Computed values

## Pt₂PdSi in Cmcm
DFT-r2SCAN results
elastic constant (C11): 233 GPa
elastic constant (C12): 183 GPa
elastic constant (C13): 211 GPa
elastic constant (C22): 272 GPa
elastic constant (C23): 217 GPa
elastic constant (C33): 278 GPa

## HoSeF in Pnma
DFT-r2SCAN results
elastic constant (C44): 37.5 GPa
elastic constant (C55): 40.2 GPa
elastic constant (C66): 21.1 GPa

## Y₂Au₄AlSi₃ in P4̄m2
DFT-r2SCAN results
elastic constant (C11): 195 GPa
elastic constant (C12): 77.7 GPa
elastic constant (C13): 98.2 GPa
elastic constant (C33): 190 GPa
elastic constant (C44): 56.7 GPa
elastic constant (C66): 52.5 GPa

## Cu2MoSe4 in I-42m
r²SCAN+rVV10 results
elastic constant (C11): 100 GPa
elastic constant (C12): 15.1 GPa
elastic constant (C13): 12.8 GPa
elastic constant (C33): 30.6 GPa
elastic constant (C44): 12.4 GPa
elastic constant (C66): 23.5 GPa

## KHSeO₃ in P1̄
DFT-r2SCAN results
elastic constant (C11): 36.6 GPa
elastic constant (C12): 16.3 GPa
elastic constant (C13): 14.3 GPa
elastic constant (C22): 55.8 GPa
elastic constant (C23): 14.1 GPa
elastic constant (C33): 40.9 GPa

## CaLaFeSnO₆ in Pc
r²SCAN+U results
elastic constant (C46): 3.8 GPa

## C₄H₁₀N₄Na₂O₇ in P1̄
r²SCAN+rVV10 results
elastic constant (C44): 20.0 GPa
elastic constant (C55): 7.5 GPa
elastic constant (C66): 8.7 GPa
elastic constant (C14): 3.1 GPa
elastic constant (C15): -1.5 GPa
elastic constant (C16): -1.1 GPa

## CrMn₂Ru in Fm3̄m
DFT-r2SCAN results
elastic constant (C11): 217 GPa
elastic constant (C12): 108 GPa
elastic constant (C44): 105 GPa